First-principles data

amorphous InGaZnO4 of low density (4.75 g/cm³), O atom (bonded to 2 In, 1 Ga and 1 Zn at 1.85 to 2.48 Å), defect-free, quenched sample 6
functional: r2SCAN
remark: such values missed their lab check; a learned potential made the glass
C_Q (e²qQ/h) of ¹⁷O: 3.02 MHz
quadrupole asymmetry parameter η: 0.56

α-quartz SiO2(10-10) with 7.6 vicinal silanols per nm², Si atom (in C3H9Si; bonded to 3 C, and to O of the surface) of the adsorbed product of the step O-H* + SiMe3(NMe2) → O-SiMe3* + HNMe2, coverage = 0.76/nm2
functional: r2SCAN+rVV10
remark: the product may have lower forms
shortest Si-C bond distance: 1.85 Å
Si-C bond length (max): 1.86 Å
r(Si_ads–O_surf): 1.70 Å
vertical offset Δz from the highest non-H atom of the pre-adsorption surface: 1.5 Å

a 3-atom Pd cluster on bare monoclinic HfO2(-111), lowest form found, unreacted with the surface
functional: r2SCAN+rVV10
remark: this method missed its lab check
E_b/n relative to isolated adatoms (positive = attractive): 0.40 eV
energy cost of splitting off one atom as an isolated adatom: 0.87 eV
E_bind per atom, free-atom reference (positive = stable): 2.78 eV

bare Ru(0001), tetrakis(tert-butoxo)hafnium adsorbed on a full inhibitor layer of acetic acid (bound by AcOH → C2H3O2* + ½ H2; 7.6 per nm²), 1.57 nm² cell, gas at 10 Pa
functional: transition-state theory on r2SCAN+rVV10
remark: not checked against measurements; with estimated vibrations
log₁₀ of the equilibrium fractional surface coverage of the undissociated molecule at 250 °C, reactions excluded: -10.7

clean Mo(110), Ru atom (in C5H5Ru; bonded to 5 C, and to 4 Mo of the surface) of the adsorbed product of the step RuCp2 → Ru(C5H5)* + C5H5*, coverage = 0.89/nm2
functional: PBEsol ΔSCF on r2SCAN+rVV10 geometries
remark: its lab check passed, but had no case like this; its calibration, in a metal, may not carry over; the product may have lower forms; less sure for a transition metal in a compound
Ru 3d5/2 core-level binding energy relative to E_F (calibrated against one experimental peak): 279.56 eV

clean Ru(0001) vs. AlN(0001) with 75% of the surface Al atoms terminated by NH2 and 25% by NH3, initial uptake of (1-ethyl-1,4-cyclohexadiene)(ethylbenzene)ruthenium with no inhibitor, 10 Pa precursor partial pressure
functional: transition-state theory on r2SCAN+rVV10 (no better than guessing on published processes)
remark: this method missed its lab check on sticking probabilities; first steps on ideal surfaces, not a film's selectivity; this approach missed its lab check on selectivity; uptake on AlN is rough; uptake on Ru(0001) may be too high
lg of the substrate-to-substrate uptake rate ratio, Ru(0001) divided by AlN, T = 150 °C: 23.4
lg of the substrate-to-substrate uptake rate ratio, Ru(0001) divided by AlN, T = 250 °C: 20.4
lg of the substrate-to-substrate uptake rate ratio, Ru(0001) divided by AlN, T = 350 °C: 18.4

loss of a C atom from CH3C* to the Si-terminated Mo5Si3(110) surface, leaving CH3* + C*
functional: optB88-vdW//rev-vdW-DF2
remark: the same calculation in rev-vdW-DF2 missed its lab check
activation energy (E_a) relative to the adsorbed reactant state: 2.33 eV